Computed values

the gas-phase dissociation Pt(CO)2 → Pt(CO) + CO was studied in CCSD(T)//ωB97X-D3(BJ) (remark: not checked against measurements), where its bond dissociation energy at 0 K equals 1.99 eV.

The reaction Mo(cht)(CO)3 → C10H7MoO3* + H* (by C-H scission, on the surface's metal atoms; Mo(cht)(CO)3 = tricarbonyl(cycloheptatriene)molybdenum) on TiN(100) (clean surface) (1.16 nm² cell) was studied in optB88-vdW//r2SCAN+rVV10 (remark: r2SCAN+rVV10 missed its lab check on barriers), where its ΔE‡ relative to the separated reactants equals -0.45 eV.

the reaction Mo((CH3)3CN)(NH)* → Mo((CH3)3CNH)N* on Mo/N-terminated β-Mo2N(001) was studied in harmonic transition-state theory on optB88-vdW//rev-vdW-DF2 (remark: the same calculation in rev-vdW-DF2 missed its lab check on barriers; the program warned about an electronic state), where its log10(kf/s⁻¹) at 200 °C equals -15.3, its log10(kf/s⁻¹) at 300 °C equals -10.4 and its log10(kf/s⁻¹) at 400 °C equals -6.9.

Within PW6B95-D3(BJ)//ωB97X-D3(BJ), the gas-phase reaction Mo(CO)5 + SiF(OH)(OSiH3)2 → MoH(OSiF(OSiH3)2)(CO)5 (second reactant: a molecular model of a silanol beside a fluoride; surface modeled: silica) (remark: not checked against measurements; the product's new H bridges the metal and a ligand's carbon) is found to have a H(products) − H(reactants) at 298 K of 18.2 kJ mol⁻¹.

Within r2SCAN+rVV10, an unsupported 8-cation-layer ZrO2 (100) slab cleaved from the tetragonal P42/nmc phase (indexed on a 3.6 × 3.6 × 5.2 Å cell, with 1 HF taken up on each face per 37 Å² cell) (remark: not checked against measurements) is found to have a mean Bader charge of the cations in cation layer 1, counted inward from the surface and averaged over the two faces of 2.66 e, a mean Bader charge of the cations in cation layer 2, counted inward from the surface and averaged over the two faces of 2.69 e, a mean Bader charge of the cations in cation layer 3, counted inward from the surface and averaged over the two faces of 2.68 e and a mean Bader charge of the cations in cation layer 4, counted inward from the surface and averaged over the two faces of 2.69 e.

Within r²SCAN, O vacancy in the vicinity of the a-InGa3Zn2O8/a-Al2O3 interface (1.2 Å into the amorphous Al2O3 from interface 1) (remark: one site in one model; one charge is only metastable; includes a wider rearrangement of the stack; the same calculation in HSE06 missed its lab check) is found to have a (+1/0) charge transition level above the VBM of amorphous InGa3Zn2O8 of 1.81 eV.

Within ωB97M-V/SMD//B3LYP-D4 with no outer waters, the aqueous conversion of [Co(C2H2N3)(H2O)5]⁺ (octahedral, quartet, ligand bound by 1 ring N) to [Co(C2H2N3)(H2O)4]⁺ (trigonal bipyramidal, quartet, ligand bound by 1 ring N) (balanced by liquid water; ligand, in any protonation state: 1,2,3-triazole) (remark: not checked against measurements) is found to have a standard Gibbs free energy change at 25 °C of 13.8 kJ mol⁻¹.

A Ru atom (in HRu; bonded to H, and to 3 O of the surface) of the adsorbed product of the step O-Ru(C5H5)* + H2 → O-RuH* + CpH (earlier: RuCp2 binds at O-H and loses Cp as CpH) on α-cristobalite SiO2(101) with 4.9 Q³ silanols/nm² (coverage 0.61 per nm²) was studied in r2SCAN on r2SCAN+rVV10 geometries (remark: the product may have lower forms), where its net Bader charge of the ruthenium atom in the ground state equals 0.77 e, its Bader charge of Ru with the core hole (hole charge included) equals 0.83 e, its Ru atomic spin moment (ground state) equals 1.79 μB, its local spin magnetic moment on Ru in the core-hole state equals 1.42 μB and its extra electrons in the adsorbate's Bader volumes with the core hole relative to the ground state (overestimate of charge transfer) equals 0.63.

The etch step *WOCl2 + *Cl → WOCl3(g) (the W is an adatom, and takes Cl from the terrace) on W(110) bearing 3.5 terrace Cl per nm² (1.13 nm² cell) was studied in r2SCAN+rVV10, where its tungsten-chlorine distance in the transition-state geometry, for the bond that forms equals 2.55 Å, its W-Cl distance at the transition state, a bond that the reaction breaks, shorter of two equals 3.41 Å, its W–Cl distance at the saddle point, longer of two bonds broken by the reaction equals 4.90 Å and its lower bound on the magnitude of the transition-state imaginary frequency equals 43 cm^-1.

the polar dissociation of an isolated MoO2HCl molecule by electron impact to isomerized Mo(O)HCl⁺ and O⁻ was studied in r2SCAN-D4//ωB97X-D3(BJ) (remark: not checked against measurements), where its thermodynamic threshold (T = 0 K) equals 13.60 eV.

Lu- and Nb-codoped o-HfO2 (Pca2₁), Lu at 3.12% and Nb at 3.12% of the cation sublattice (stress-free, one quasi-random Hf30LuNbO64 cell) was studied in r2SCAN+rVV10, where its average Bader charge per Lu atom equals 2.22 e, its average Bader charge per Hf atom equals 2.73 e, its average Bader charge per Nb atom equals 2.88 e and its average Bader charge per O atom equals -1.36 e.

Within GGA-PBEsol, Cr on Cu's site in Cu in Fm-3m (remark: this method missed its lab check) is found to have a hydrostatic strain-induced shift in formation energy at ΔV/V = -1.5% of 45 meV, a hydrostatic strain-induced shift in formation energy at ΔV/V = +1.5% of -44 meV, a ΔEf at -2% biaxial strain in the (111) plane of 76 meV, a ΔEf at +2% biaxial strain in the (111) plane of -71 meV, a formation energy relative to the unstrained crystal at -1% strain under [100] uniaxial stress of 5 meV and a formation energy relative to the unstrained crystal at +1% strain under [100] uniaxial stress of -6 meV.

Within r2SCAN+rVV10, a free-standing (10-10) film of 12 cation layers cut from α (corundum, R-3c) Al2O3 (indexed on a 4.8 × 4.8 × 13.0 Å cell, with 2 H2O taken up on each face per 62 Å² cell) (remark: not checked against measurements) is found to have a mean cation–anion bond length in cation layer 1 (numbered from the surface, average of the two faces) of 1.843 Å, a mean cation–anion bond length in cation layer 2 (numbered from the surface, average of the two faces) of 1.888 Å, a mean cation–anion bond length in cation layer 3 (numbered from the surface, average of the two faces) of 1.891 Å, a mean cation–anion bond length in cation layer 4 (numbered from the surface, average of the two faces) of 1.901 Å, a mean cation–anion bond length in cation layer 5 (numbered from the surface, average of the two faces) of 1.899 Å and a mean cation–anion bond length in cation layer 6 (numbered from the surface, average of the two faces) of 1.898 Å.

Interstitial Pt in alpha-GeTe in R3m was studied in HSE (remark: a lower state may be missing; a further charge may be stable; this method missed its lab check), where its single stable charge state of the dopant equals 0.00 e.

Within rev-vdW-DF2, the sublimation Cu2(C10H21N2O)2(s) → Cu2(C10H21N2O)2(g) (C10H21N2O has SMILES CC(C)N=C([N-]C(C)C)OC(C)C) (molecular crystal, space group P21/c, 4 formula units per primitive cell, an ordered model of a disordered crystal) (remark: this method missed its lab check on differences between like compounds; this functional's sublimation energies depend on the pseudopotentials) is found to have a ΔE_sub (static, no vibrations) of 146.4 kJ mol⁻¹, a latent heat of sublimation at 298 K, estimated by subtracting 2RT from the static energy of 141.4 kJ mol⁻¹, a rigid-molecule static sublimation energy (in-crystal molecular geometry) of 159.3 kJ mol⁻¹ and an energy change upon gas-phase geometry optimization of a molecule extracted from the crystal of -12.9 kJ mol⁻¹.

Reacted AlEt3 (split into C4H10Al (on Mo) and C2H5 (on Mo)) on uncovered (110) face of molybdenum (coverage 0.89 per nm²) was studied in r2SCAN on r2SCAN+rVV10 geometries (remark: other products may be lower), where its work function after adsorption equals 3.86 eV.

Within GGA-PBEsol, the Σ17 (410)/[001] symmetric tilt GB in B1-ZrN (remark: not checked against measurements) is found to have a W_sep of 1.69 J m⁻².

gaseous AsH2(NEt2) was studied in PBE0-D3(BJ), where its μ equals 0.95 D, its E(HOMO) equals -6.34 eV, its calculated HOMO-LUMO separation equals 6.07 eV, its E_ZPVE equals 406.5 kJ mol⁻¹, its standard molar entropy S°_m(298 K) equals 388 J/(mol K) and its harmonic ν̃ of the most intense IR band equals 2085 cm^-1.

La,Ta co-doped antipolar orthorhombic Pbca ZrO2 with 6.25% La and 6.25% Ta on the cation sites (stress-free, one quasi-random Zr28La2Ta2O64 cell) was studied in DFT-LDA (remark: not checked against measurements), where its total energy difference with respect to the polar Pca2_1 polymorph equals -14.1 meV per formula unit.

Within scalar-relativistic r2SCAN, the Al + Os system (two neutral atoms in free space) (lowest electronic state found) is found to have an energy of the second-lowest electron configuration found relative to the lowest at r = 2.2 Å of 0.52 eV.

thermal ALD of CoAl on Al/Co-terminated CoAl(110) using CoCl2 and then Al(C2H5)3 (doses: 10 Pa for 2 s then 100 Pa for 10 s, with 5 s purges) was studied in a mean-field microkinetic model on optB88-vdW//rev-vdW-DF2 (worse than guessing on published processes) (remark: this model missed its lab check; growth from the precursor alone may be false; self-limited growth, off the film's composition; the amount may depend on the film's assumed reach), where its net Al atom uptake per ALD cycle at 200 °C equals 5.6 atoms/nm² and its net Co atom uptake per ALD cycle at 200 °C equals 16 atoms/nm².

Within scalar-relativistic MP2, the W + Hg system (two neutral atoms in free space) (lowest electronic state found, head-on collision, by centre-of-mass energy) (remark: not checked against measurements; lacks spin-orbit coupling, which matters here) is found to have a classical turning point at 1 eV of 2.251 Å, a classical turning point at 3 eV of 2.081 Å, a classical turning point at 30 eV of 1.560 Å and a classical turning point at 100 eV of 1.265 Å.

Within HSE, Rh in an interstitial position (Rh_i) in diamond cubic silicon in Fd-3m (charge 0, spin 1/2, about C2v symmetry, nucleus: Si with 4 Si at 2.36 Å, 6.05 Å from the atom with the most spin, mean of 4 alike) (remark: sensitive to the k-mesh) is found to have a ∫(ρ↑ − ρ↓) dV over the atom's Voronoi cell of 0.005 electrons and a local p-channel spin population (PAW-sphere projection) of 0.002 electrons.

Within r²SCAN, the Σ3(22-1)/(001)[1-10] asymmetric tilt GB in diamond cubic Ge is found to have a minimum Ge-Ge distance of 2.41 Å.